Simulation summary

DD-PBE0 on r2SCAN geometries run on added Ca atom in a-Ta2O5, charge state +2, averaged over cells (remark: not checked against measurements; a learned potential made the glass) finished: migration energy barrier to a distance of 10 Å, referenced to the lowest site = 2.57 eV
r2SCAN+rVV10 on r2SCAN geometries run on an extra Al atom in densified amorphous SiO2, charge +1, mean over cells (remark: not checked against measurements; the glass is a bond-switching model) finished: migration energy barrier to a distance of 10 Å, referenced to the lowest site = 2.54 eV
HSE06 on r2SCAN geometries run on interstitial Sr atom in organosilicate glass (SiCOH) with 25% CH2 bridges, charge state +2, averaged over cells (remark: not checked against measurements; the glass is a bond-switching model) finished: migration energy barrier to a distance of 10 Å, referenced to the lowest site = 1.48 eV
DFT (r2SCAN) run on interstitial Bi atom in organosilicate glass (SiCOH) with 25% CH2 bridges, charge state 0, averaged over cells (remark: not checked against measurements; the glass is a bond-switching model; charge or spin leaves the guest in some cells; a saddle is unconfirmed) finished: migration energy barrier to a distance of 10 Å, referenced to the lowest site = 1.74 eV
HSE06 on r2SCAN geometries run on an extra Ir atom in amorphous HfO2, charge +1, mean over cells (remark: not checked against measurements; a learned potential made the glass; a lower path may be missing) finished: migration energy barrier to a distance of 10 Å, referenced to the lowest site = 4.00 eV
HSE06 on r2SCAN geometries run on interstitially incorporated Ga in H-containing amorphous SiBCN (8% H), charge state +1, averaged over cells (remark: not checked against measurements; the glass is a bond-switching model; the guest binds to a flaw of the glass in some cells; may be too low, as a lower state was found; a lower path may be missing) finished: migration energy barrier to a distance of 10 Å, referenced to the lowest site = 2.28 eV
DFT (r2SCAN) run on added K atom in a-WO3, charge state +1, averaged over cells (remark: not checked against measurements; a learned potential made the glass) finished: migration energy barrier to a distance of 10 Å, referenced to the lowest site = 0.67 eV
HSE06 on r2SCAN geometries run on added Co atom in a-TiO2, charge state +2, averaged over cells (remark: not checked against measurements; a learned potential made the glass; a saddle is unconfirmed) finished: migration energy barrier to a distance of 10 Å, referenced to the lowest site = 2.18 eV
DFT (r2SCAN) run on added Cu atom in a-Ta3N5, charge state +1, averaged over cells (remark: not checked against measurements; a learned potential made the glass; a lower path may be missing) finished: migration energy barrier to a distance of 10 Å, referenced to the lowest site = 1.81 eV
PBEsol on r2SCAN geometries run on added Cu atom in a-GeO2, charge state +1, averaged over cells (remark: not checked against measurements; a learned potential made the glass) finished: migration energy barrier to a distance of 10 Å, referenced to the lowest site = 0.75 eV
PBEsol on r2SCAN geometries run on added Ru atom in a-MgSiO3, charge state 0, averaged over cells (remark: not checked against measurements; a learned potential made the glass; a lower path may be missing) finished: migration energy barrier to a distance of 10 Å, referenced to the lowest site = 1.50 eV
r2SCAN+rVV10 on r2SCAN geometries run on added Sn atom in a-Al2O3, charge state +2, averaged over cells (remark: not checked against measurements; a learned potential made the glass; a lower path may be missing) finished: migration energy barrier to a distance of 10 Å, referenced to the lowest site = 4.59 eV